{"compound": "beta-Si₃N₄", "system": "point defect Irᵢ, net magnetization 1 μB (q = -2), 0 μB (q = -3), metastable geometry for q = -2", "method": "DFT-HSE06", "remark": "one charge is never the lowest (negative U); such energies were too low in their lab check", "vertical emission energy for radiative capture of an electron by the defect in charge state -2 [eV]": 0.65, "vertical defect-to-conduction-band transition energy, initial charge -3 [eV]": 2.95, "vertical emission energy for radiative hole capture at charge state -3 [eV]": 2.81, "vertical optical ionization energy, hole to the valence band, initial charge state -2 [eV]": 5.12}
{"compound": "w-AlN", "system": "Y(Al)–V(Al) center, net magnetization 1 μB (q = -2), 0 μB (q = -3), metastable geometry for q = -3", "method": "DFT-HSE06", "remark": "such energies were too low in their lab check", "vertical emission energy for radiative capture of an electron by the defect in charge state -2 [eV]": 1.76, "vertical defect-to-conduction-band transition energy, initial charge -3 [eV]": 3.77, "vertical emission energy for radiative hole capture at charge state -3 [eV]": 1.82, "vertical optical ionization energy, hole to the valence band, initial charge state -2 [eV]": 3.83}
{"compound": "α-quartz SiO2", "space_group": "P3221", "system": "Nb on Si's site, net spin 0 μB at charge +1 and 1 μB at charge 0", "method": "HISS", "remark": "such values missed their lab check", "vertical emission energy for radiative capture of an electron by the defect in charge state +1 [eV]": 2.30, "vertical defect-to-conduction-band transition energy, initial charge 0 [eV]": 5.29, "vertical emission energy for radiative hole capture at charge state 0 [eV]": 3.68, "vertical optical ionization energy, hole to the valence band, initial charge state +1 [eV]": 6.68}
{"compound": "wurtzite GaN", "space_group": "P6₃mc", "system": "point defect Re(Ga), M_tot = 2 μ_B at q = +2, M_tot = 1 μ_B at q = +1", "method": "HISS", "remark": "such values missed their lab check", "vertical emission energy for radiative capture of an electron by the defect in charge state +2 [eV]": 1.15, "vertical defect-to-conduction-band transition energy, initial charge +1 [eV]": 2.41, "vertical emission energy for radiative hole capture at charge state +1 [eV]": 1.65, "vertical optical ionization energy, hole to the valence band, initial charge state +2 [eV]": 2.91}
{"compound": "baddeleyite-type HfO₂", "system": "point defect P(Hf), M_tot = 1 μ_B at q = 0, M_tot = 0 μ_B at q = -1", "method": "DD-r2SCAN", "remark": "one charge is never the lowest (negative U); such values missed their lab check", "vertical emission energy for radiative capture of an electron by the defect in charge state 0 [eV]": 1.88, "vertical defect-to-conduction-band transition energy, initial charge -1 [eV]": 4.68}
{"compound": "HfZrO₄", "space_group": "Pc", "system": "point defect Co(Hf), M_tot = 3 μ_B at q = -2, M_tot = 2 μ_B at q = -3", "method": "DFT-r2SCAN", "remark": "the host also self-traps holes; such energies were too low in their lab check", "vertical emission energy for radiative hole capture at charge state -3 [eV]": 2.98}
{"compound": "alpha-Al₂O₃", "system": "point defect P(O), M_tot = 1 μ_B at q = +4, M_tot = 0 μ_B at q = +3", "method": "DFT-HSE06", "remark": "it has rearranged away from the named sites; an unsure charge correction; such energies were too low in their lab check", "vertical emission energy for radiative capture of an electron by the defect in charge state +4 [eV]": 3.38, "vertical defect-to-conduction-band transition energy, initial charge +3 [eV]": 6.78, "vertical emission energy for radiative hole capture at charge state +3 [eV]": 1.33, "vertical optical ionization energy, hole to the valence band, initial charge state +4 [eV]": 4.73}
{"compound": "monoclinic Ga₂O₃", "system": "point defect Ag(Ga), 6-fold O-coordinated Ga site, mean distance 2.00 Å, total magnetic moment 0 μB for q = +2 and 1 μB for q = +1", "method": "DFT-HSE06", "remark": "such energies were too low in their lab check", "vertical emission energy for radiative capture of an electron by the defect in charge state +2 [eV]": 2.87}
{"compound": "diamond-cubic Ge", "space_group": "Fd3̄m", "system": "point defect Ni(Ge), M_tot = 1 μ_B at q = -1, M_tot = 2 μ_B at q = -2", "method": "DD-r2SCAN", "remark": "the spin is unsure; such values missed their lab check", "vertical emission energy for radiative capture of an electron by the defect in charge state -1 [eV]": 0.25, "vertical defect-to-conduction-band transition energy, initial charge -2 [eV]": 0.36, "vertical emission energy for radiative hole capture at charge state -2 [eV]": 0.34, "vertical optical ionization energy, hole to the valence band, initial charge state -1 [eV]": 0.45}
{"compound": "diamond cubic Si", "system": "C(Si)–V(Si) center, M_tot = 0 μ_B at q = 0, M_tot = 1 μ_B at q = -1", "method": "DFT-HSE06", "remark": "the spin is unsure; may be a broken-symmetry spin state; such energies were too low in their lab check", "vertical emission energy for radiative capture of an electron by the defect in charge state 0 [eV]": 0.42, "vertical defect-to-conduction-band transition energy, initial charge -1 [eV]": 0.65, "vertical emission energy for radiative hole capture at charge state -1 [eV]": 0.50, "vertical optical ionization energy, hole to the valence band, initial charge state 0 [eV]": 0.72}
{"compound": "InGaZnO₄", "space_group": "P2/m", "system": "V(Ga)–Hᵢ center, no cation disorder, net spin moment per supercell 1 μB in charge state +1 and 0 μB in charge state 0", "method": "DD-r2SCAN", "remark": "one charge is never the lowest (negative U); such values missed their lab check", "vertical emission energy for radiative capture of an electron by the defect in charge state +1 [eV]": 0.49, "vertical defect-to-conduction-band transition energy, initial charge 0 [eV]": 3.47, "vertical emission energy for radiative hole capture at charge state 0 [eV]": 0.61, "vertical optical ionization energy, hole to the valence band, initial charge state +1 [eV]": 3.59}
{"compound": "baddeleyite (ZrO₂)", "system": "point defect Te(O), oxygen site having 3 zirconium neighbours, mean distance 2.09 Å, excess of spin-up over spin-down worth 1 μB at charge +3 and 0 μB at charge +2, charge +3 relaxed to a metastable form", "method": "DD-r2SCAN", "remark": "it has rearranged away from the named sites; one charge is never the lowest (negative U); the host also self-traps holes; such values missed their lab check", "vertical emission energy for radiative hole capture at charge state +2 [eV]": 1.42, "vertical optical ionization energy, hole to the valence band, initial charge state +3 [eV]": 3.32}
{"compound": "4H-SiC", "system": "point defect Agᵢ, net magnetization 1 μB (q = 0), 0 μB (q = -1), metastable geometry for q = 0", "method": "DD-r2SCAN", "remark": "one charge is never the lowest (negative U); such values missed their lab check", "vertical emission energy for radiative capture of an electron by the defect in charge state 0 [eV]": 0.80, "vertical defect-to-conduction-band transition energy, initial charge -1 [eV]": 1.69, "vertical emission energy for radiative hole capture at charge state -1 [eV]": 1.81, "vertical optical ionization energy, hole to the valence band, initial charge state 0 [eV]": 2.71}
{"compound": "Si₂N₂O", "space_group": "Cmc2₁", "system": "point defect V(Si), net magnetization 1 μB (q = -1), 0 μB (q = -2), metastable geometry for q = -1", "method": "DD-r2SCAN", "remark": "one charge is never the lowest (negative U); such values missed their lab check", "vertical emission energy for radiative capture of an electron by the defect in charge state -1 [eV]": 3.65, "vertical defect-to-conduction-band transition energy, initial charge -2 [eV]": 6.04, "vertical emission energy for radiative hole capture at charge state -2 [eV]": 2.01, "vertical optical ionization energy, hole to the valence band, initial charge state -1 [eV]": 4.40}
{"compound": "hexagonal La₂O₃", "space_group": "P3̄m1", "system": "point defect Y(La), M_tot = 0 μ_B at q = 0, M_tot = 1 μ_B at q = -1", "method": "DD-r2SCAN", "remark": "the host also self-traps holes; such values missed their lab check", "vertical emission energy for radiative hole capture at charge state -1 [eV]": 4.55}